Calculated properties

CH3C(CH)C(CH2)CH2 on Ru(10-15) by rev-vdW-DF2 (remark: this method missed its lab check) -> reaction energy of formation from gaseous CH4 and gaseous H2 3.56 eV